Computed values

In$_4$AlPAs$_4$ (R3m, no. 160), -2% uniaxial strain along [11-20]
functional: r2SCAN
lowest zone-center optical phonon frequency (negative if imaginary): 34.27 cm^-1

ZrCoNiZn (F$\bar{4}$3m, no. 216), +1% uniaxial strain along [111], other dimensions held
functional: MS-B86bl
density of states N(E) averaged over approximately E$_F$ ± 0.2 eV: 0.847 states/eV per atom
Fermi velocity averaged over the Fermi surface: 2.936 10⁵ m/s

Cs$_2$SnCl$_4$IBr (I4mm, no. 107)
functional: PET-OMAD-S (machine-learned potential)
average volume per atom: 34 A^3/atom

RuIrGe$_2$ (Pmc2$_1$, no. 26)
functional: r2SCAN+rVV10
density of states N(E) averaged over approximately E$_F$ ± 0.2 eV: 0.332 states/eV per atom

FeRhCu$_4$ (Amm2, no. 38)
functional: r2SCAN
lowest zone-center optical phonon frequency (negative if imaginary): 101.4 cm^-1

BeCdHgS$_3$ (Cm, no. 8)
functional: r2SCAN
m$_e$*: 0.19 mₑ

AlGaN$_2$ (R3m, no. 160), -0.8% biaxial strain in the (0001) plane
functional: SCAN
calculated direct band gap: 3.038 eV

MgCd$_3$Hg$_2$S$_6$ (P3m1, no. 156), -0.8% uniaxial strain along [11-20]
functional: r2SCAN
remark: without LO-TO splitting
maximum zone-center phonon frequency (no LO-TO splitting): 366 cm^-1

SrPd$_2$SiSb (I4mm, no. 107)
functional: HSE06
remark: without LO-TO splitting
maximum zone-center phonon frequency (no LO-TO splitting): 269 cm^-1

Ni2B (P63/mmc)
functional: LDA
density of states N(E) averaged over approximately E$_F$ ± 0.2 eV: 0.618 states/eV per atom

MoSi2-type Au$_2$Al, +1.6% uniaxial strain along [110], other dimensions held
functional: r2SCAN
nearest-neighbor distance averaged over all atoms: 2.736 Å
minimum first-shell distance around Al: 2.736 Å
maximum distance from Al to its first-shell neighbors: 3.371 Å

SrHg$_3$F$_8$ (Pm$\bar{3}$m, no. 221)
functional: HSE06
calculated electronic band gap: 3.6 eV

ScAgSSe (Cm, no. 8)
functional: HSE06
calculated electronic band gap: 1.6 eV

V$_4$Si$_3$Ge (R3, no. 146)
functional: PET-OMAD-S (machine-learned potential)
remark: without LO-TO splitting
maximum zone-center phonon frequency (no LO-TO splitting): 447 cm^-1

K$_2$NaSbO$_4$ (I$\bar{4}$, no. 82)
functional: r2SCAN+D3(BJ)
remark: without LO-TO splitting
maximum zone-center phonon frequency (no LO-TO splitting): 726 cm^-1

BaMgAl$_3$ (I$\bar{4}$m2, no. 119)
functional: PET-OMAD-S (machine-learned potential)
remark: without LO-TO splitting
maximum zone-center phonon frequency (no LO-TO splitting): 319 cm^-1